| crystal | symmetry | method | result |
|---|---|---|---|
| La2MgGe2 | P4/mbm | r²SCAN | bare plasma frequency ωpl 2.26 eV; rms band velocity at the Fermi level 3.90 ×10⁵ m/s; ρλ 38.5 ×10⁻¹⁶ Ω m²; minimum unscreened plasma frequency 2.14 eV; largest principal value of ωp 2.48 eV; ρλ product along the best axis 33.5 ×10⁻¹⁶ Ω m² |
| tetragonal Ge3Nb4W | I4/mcm, tetragonal | r²SCAN | bulk modulus 205 GPa |
| Pu2Ni2Sn | P4/mbm | r²SCAN | closest Ni–Ni contact distance 2.52 Å; shortest Pu–Ni distance 2.78 Å; shortest Ni–Sn distance 2.92 Å |
| cubic Laves phase Co2Ti | - | r²SCAN | Re(ε) at 633 nm -7.6; imaginary part of the dielectric function at 633 nm 25 |